Mo(110) slab with a p(2×1) array of O adatoms in threefold-coordinated hollows (½ monolayer), surface Mo atom (bonded to O and 10 Mo, and to Cl of the adsorbate; 1.1 Å below the adsorbate-free surface's top heavy atom; one of 3 alike) beside intact adsorbed WCl5, surface coverage 0.89 nm⁻² by PBEsol ΔSCF on r2SCAN+rVV10 geometries (remark: its lab check passed, but had no case like this; partly dissociated, with a bond stretched by over 18%; at best metastable, as a reacted form is lower) → Mo 3d5/2 BE (vs. E_F, one-point calibration to experiment) 228.04 eV, Mo 3d5/2 CLS relative to the substrate component 0.14 eV
GaN(10-10), with one F on each top Ga and one H on each top N, Mo atom (in Cl2MoO2; bonded to 2 O and 2 Cl, and to 2 F of the surface) of reacted MoO2Cl2 (turned into Cl2FMoO2 (with F from the slab, on F and Ga)), coverage 1.01 per nm² by HSE06 ΔSCF on r2SCAN+rVV10 geometries (remark: its lab check passed, but had no case like this; its calibration, in a metal, may not carry over; other products may be lower; less sure, as electrons probably drifted into a level that the hole pulls down; functionals disagree widely; less sure for a transition metal in a compound) → Mo 3d5/2 binding energy (referenced to the vacuum level of the adsorbate-free surface, calibrated to one measured line) 239.88 eV